Computed values

Measurements on NbC (B1, Fm-3m) find a cohesive energy of 1570 kJ/mol, or 8.136 eV per atom. Measurements on NbC (Fm-3m) find a density of 7.8 g/cm³ (298 K).
Task: estimate the r2SCAN result for NbC (niobium carbide) (space group P63/mmc) (no spin).
Answer: density 7.77 g/cm3, energy of cohesion 7.65 eV per atom and total density of states (TDOS) at EF 0.241 per eV per atom

When VO (Fm-3m) is measured, the density is 5.76 g/cm³ (288 to 298 K).
Q: What does r2SCAN+U give for VO (vanadium monoxide) (space group P42/mmc)?
A: The density is 4.59 g/cm3.

Task: estimate the r2SCAN result for hexagonal MnPtGa (space group P63/mmc).
Answer: density 11.75 g/cm3, formation energy with respect to competing phases -38 meV/atom, energy of cohesion 4.57 eV per atom and total density of states (TDOS) at EF 0.30 per eV per atom

Q: What does r2SCAN give for V3Fe3Sn4 (space group C2/m)?
A: The density is 7.74 g/cm3, the formation energy with respect to competing phases is 95 meV/atom, the energy of cohesion is 4.11 eV per atom and the total density of states (TDOS) at EF is 0.58 per eV per atom.

Q: What does r2SCAN+rVV10 give for CuHfSnO5 (space group Cmc21)?
A: The density is 8.41 g/cm3, the formation energy with respect to competing phases is 172 meV/atom and the energy of cohesion is 5.78 eV per atom.

Task: estimate the r2SCAN result for Ca5Ni16H19 (space group P4/mmm).
Answer: density 5.61 g/cm3, formation energy with respect to competing phases 19 meV/atom, energy of cohesion 3.55 eV per atom and total density of states (TDOS) at EF 0.39 per eV per atom

Q: What does r2SCAN+rVV10 give for HfSbSiSe6 (space group P21/c)?
A: The density is 5.65 g/cm3, the formation energy with respect to competing phases is 28 meV/atom, the energy of cohesion is 4.13 eV per atom and the total density of states (TDOS) at EF is 0.13 per eV per atom.

Q: What does r2SCAN give for MgGa2GeO6 (space group P2/c)?
A: The density is 5.18 g/cm3, the formation energy with respect to competing phases is 2 meV/atom and the energy of cohesion is 5.05 eV per atom.

Q: What does r2SCAN give for ScHf3N5 (space group Cm)?
A: The density is 9.32 g/cm3, the formation energy with respect to competing phases is 41 meV/atom and the energy of cohesion is 7.13 eV per atom.

Experiment gives CuGaSe2 (I-42d) a cohesive energy of 3.456 eV per atom (heat of atomization). Experiment gives CuGaSe2 (chalcopyrite, I-42d) a density of 5.56 g/cm³.
Task: estimate the r2SCAN result for CuGaSe2 (copper gallium diselenide) (space group P-4m2).
Answer: density 5.55 g/cm3, formation energy with respect to competing phases 11 meV/atom and energy of cohesion 3.51 eV per atom

Task: estimate the HSEsol result for Cu15O12(AsO4)2 (space group P-1).
Answer: density 6.08 g/cm3 and formation energy with respect to competing phases 29 meV/atom

Q: What does r2SCAN give for BaZrSnO5 (space group Pnma)?
A: The density is 6.44 g/cm3, the formation energy with respect to competing phases is 67 meV/atom and the energy of cohesion is 6.04 eV per atom.

Q: What does r2SCAN give for Fe6Al9Ge (space group P4/nmm)?
A: The density is 5.42 g/cm3, the formation energy with respect to competing phases is 45 meV/atom, the energy of cohesion is 4.20 eV per atom and the total density of states (TDOS) at EF is 0.25 per eV per atom.

Task: estimate the r2SCAN+rVV10 result for Sn2SiTe6 (space group Cm).
Answer: density 5.94 g/cm3 and total density of states (TDOS) at EF 0.32 per eV per atom

Task: estimate the r2SCAN result for TiMn4Co8Si3 (space group Pm-3m).
Answer: density 7.59 g/cm3, formation energy with respect to competing phases 22 meV/atom, energy of cohesion 4.78 eV per atom and total density of states (TDOS) at EF 0.27 per eV per atom

Task: estimate the r2SCAN+rVV10 result for HfTi2Nb5Se12 (space group P321).
Answer: density 6.80 g/cm3, formation energy with respect to competing phases 13 meV/atom, energy of cohesion 5.35 eV per atom and total density of states (TDOS) at EF 0.28 per eV per atom

Q: What does r2SCAN+rVV10 give for YZn3GaBi4 (space group P1)?
A: The density is 8.57 g/cm3, the formation energy with respect to competing phases is 60 meV/atom, the energy of cohesion is 2.74 eV per atom and the total density of states (TDOS) at EF is 0.22 per eV per atom.

Q: What does r2SCAN+U give for AgCuRhTiO4 (space group Pm)?
A: The density is 6.63 g/cm3, the formation energy with respect to competing phases is 77 meV/atom and the total density of states (TDOS) at EF is 0.11 per eV per atom.

Q: What does r2SCAN give for Zr3C (space group P-3m1)?
A: The density is 6.19 g/cm3, the formation energy with respect to competing phases is 115 meV/atom, the energy of cohesion is 6.61 eV per atom and the total density of states (TDOS) at EF is 0.61 per eV per atom.

When Mn4Si7 (tetragonal Mn4Si7 type, P-4c2) is measured, the density is 5.186 g/cm³.
Q: What does r2SCAN give for higher manganese silicide Mn4Si7 (no spin)?
A: The density is 5.42 g/cm3 and the energy of cohesion is 4.38 eV per atom.

Task: estimate the r2SCAN result for Mn3Pt2Se8 (space group C2/m).
Answer: density 6.71 g/cm3, formation energy with respect to competing phases 40 meV/atom, energy of cohesion 3.79 eV per atom and total density of states (TDOS) at EF 0.19 per eV per atom

Q: What does r2SCAN give for Ba2Ag2WTe5 (space group P-3)?
A: The density is 6.63 g/cm3, the formation energy with respect to competing phases is 124 meV/atom, the energy of cohesion is 3.71 eV per atom and the total density of states (TDOS) at EF is 0.24 per eV per atom.

Q: What does r2SCAN+rVV10 give for AsTeF (space group P-1)?
A: The density is 5.15 g/cm3, the formation energy with respect to competing phases is 16 meV/atom and the energy of cohesion is 3.16 eV per atom.

Experiment gives Bi2Se3 (paraguanajuatite, R-3m) a density of 7.704 g/cm³ (X-ray density from synthetic cell, X-ray cell).
Q: What does r2SCAN+D4 give for Bi2Se3 (space group R-3c)?
A: The density is 7.01 g/cm3 and the formation energy with respect to competing phases is 71 meV/atom.

Q: What does r2SCAN give for La5Cu4AgAl15 (space group I4) (no spin)?
A: The density is 4.88 g/cm3, the energy of cohesion is 4.18 eV per atom and the total density of states (TDOS) at EF is 0.289 per eV per atom.

Q: What does r2SCAN+U give for Ge3MoO6 (space group R-3)?
A: The density is 4.83 g/cm3 and the formation energy with respect to competing phases is 117 meV/atom.

Q: What does vdW-DF3-opt2 give for Sn4Se7 (space group C2)?
A: The density is 5.71 g/cm3 and the formation energy with respect to competing phases is 48 meV/atom.

Q: What does r2SCAN+U give for Cs2BiCu3F11 (space group Cm)?
A: The density is 4.97 g/cm3.

Task: estimate the r2SCAN result for ZrNbMoN5 (space group Pnma) (no spin).
Answer: density 5.45 g/cm3 and energy of cohesion 6.21 eV per atom

Q: What does r2SCAN+rVV10 give for SnGe2Sb (space group C2/m)?
A: The density is 6.23 g/cm3, the formation energy with respect to competing phases is 48 meV/atom, the energy of cohesion is 3.55 eV per atom and the total density of states (TDOS) at EF is 0.25 per eV per atom.

Task: estimate the PBEsol result for Ni2Pd2H (space group P4/mmm).
Answer: density 10.36 g/cm3 and total density of states (TDOS) at EF 1.41 per eV per atom

Q: What does r2SCAN give for LiBe3O(BO3)(CO3) (space group P1)?
A: The density is 2.44 g/cm3, the formation energy with respect to competing phases is 86 meV/atom and the energy of cohesion is 6.01 eV per atom.